r²SCAN gives the (112̄0) facet of Fe₂Co₃Ni₂ (No. 160) (6.2 Å film) a nearest-neighbor distance averaged over all atoms of 2.364 angstrom, a film thickness t from the outermost nuclear positions of 5.257 angstrom and a minimum distance between any two atoms of 2.288 angstrom.

GGA-PBEsol gives rhenium at the zinc position (Re(Zn)) in β-zinc molybdate (1 in 4) (remark: doubtful) a net spin magnetisation per cell of 0.500 μB.

PET-OMat-S+D3(BJ) (machine-learned potential) predicts that arsenic at the sulfur position (As(S)) (site 3 of 3) in Gd₂S₃ (gadolinium sesquisulfide) (No. 62) (1 in 24) has a substitution energy of 2.9 eV.

HSE12s gives Gd₂CoAl₄Ge₂ (No. 139) a magnetization M of 1.6 μ_B/atom.

GGA-PBEsol gives V6B3C (C2/m) a compression modulus of 255 GPa.

GGA-PBEsol predicts that AgCd2GaSe4 (I-42m) has an E_form of -0.5 eV per atom.

HSE gives Al₅P₂AsSb₂ (No. 44) a calculated band-gap energy of 1.3 eV.

PET-MAD-S 1.6 (machine-learned potential) gives the (001) facet of RhPt₂Bi₄ (No. 12) (6.1 Å film) a surface energy γ of 0.8 J m-2.

r²SCAN predicts that the (101̄0) facet of Ca₂CuAl₃ (No. 194) (9.7 Å film) has a calculated band-gap energy of 0.0 eV.

HSE03 predicts that WSnS₃Se (No. 25) has a DOS within ~0.4 eV of EF of 0.295 states/eV per atom.

r2SCAN+SOC gives Sb substituting for W in WGe2 (I4/mmm) (1 in 9) a substitution energy of 4.2 eV.

r2SCAN+D3(BJ)-ATM predicts that lithium at the sodium position (Li(Na)) in NaLa₂RuO₆ (No. 14) (1 in 4) (remark: not the ground state) has a net spin magnetisation per cell of 12 μB and a largest on-site spin moment of 1.754 μB.

GGA-PBEsol gives a nanosheet of As₃Se₄ (remark: doubtful) a DOS within ~0.4 eV of EF of 0.357 states/eV per atom.

r²SCAN predicts that indium at the gallium position (In(Ga)) in BaMg₂Ag₂Ga₂ (No. 166) (1 in 8) has a lattice constant a of 4.591 angstrom, a lattice parameter c of 27.21 angstrom, an avg. dopant–NN distance (7 neighbors) of 2.994 angstrom and a relative change in volume per atom of 1.507 %.

MACE-MPA-0 (machine-learned potential) predicts that Sc5P4O (I4) has an E_form of -1.8 eV per atom.

rVV10 predicts that NiNb₂S₄Se₂ (No. 12) has a minimum optical phonon frequency ω_min at the Γ point (imaginary modes negative) of 72.52 cm⁻¹.

PET-OMAD-S (machine-learned potential) predicts that gallium at the arsenic position (Ga(As)) in Zr₆FeAs₂ (No. 157) (1 in 6) has a substitution energy of 1.6 eV.

GGA-PBEsol predicts that a (101) slab of TiBi₂ (about 9 Å thick, with Sb for the outermost Bi) has a DOS within ~0.2 eV of EF of 0.767 states/eV per atom.

GGA-PBEsol predicts that SrPtSbAs (No. 38) has an E_form of -0.8 eV per atom.

r²SCAN predicts that titanium at the vanadium position (Ti(V)) in MgVO₃ (No. 63) (1 in 6) has a lattice constant a of 5.268 angstrom, a b-axis lattice constant of 10.11 angstrom, a lattice parameter c of 5.234 angstrom, a mean distance between the dopant and the closest atom of 1.700 angstrom and a relative change in volume per atom of 0.492 %.

HSEsol predicts that the (100) surface of LiSrBi (Pnma) (8.1 Å film) has an E_vac − E_VBM of 4.1 eV.

SOGGA gives a neutral lithium interstitial (Liᵢ) in HgGa₂S₂Se₂ (No. 5) (35-atom cell) a calculated largest energy gap near the Fermi level of 1.184 eV and a calculated HOMO-LUMO gap of 0.000 eV.

TM predicts that the (111) facet of Cu₂P (No. 225) (15.6 Å film) (remark: doubtful: it includes the strain energy of another functional's geometry) has a surface energy γ of 0.9 J m-2.

HSE gives the (112̄0) facet of ZrNb₃Al₂C₂ (No. 156) (6.3 Å film) (remark: doubtful: it includes the strain energy of another functional's geometry) a surface energy γ of 2.6 J m-2.

r2SCAN-L gives ScSeS (P-1) (remark: doubtful) a directional harmonic mean hole mass ⟨1/mh*⟩⁻¹ of 0.423 m_0.

r²SCAN gives Ru₄Pt₃ (No. 139) a calculated band-gap energy of 0.0 eV.

GGA-PBEsol predicts that the (110) facet of Zr₄MnRh₃ (No. 123) (4.6 Å film) has a surface energy γ of 1.7 J m-2.

PBEsol+SOC gives a (001) film of NdTe (about 10 Å thick, with Y for the outermost Nd) a workfunction of 3.1 eV.

GGA-PBEsol gives the (112̄0) facet of LaY₄Se₅ (No. 166) (8.1 Å film) a workfunction of 2.9 eV.

r2SCAN+SOC predicts that the (101̄0) facet of Y₃PtPd₂In₃ (No. 189) (6.6 Å film) has a workfunction of 3.2 eV.

GGA-PBEsol predicts that the (100) facet of UCuSb₂ (No. 129) (12.9 Å film) has a DOS within ~0.2 eV of EF of 1.960 states/eV per atom, a spin polarization ratio near the Fermi energy of 80.86 % and a largest on-site spin moment of 2.194 μB.

GGA-PBEsol predicts that BaCuCoF₆ (No. 5) has a magnetization M of 0.4 μ_B/atom.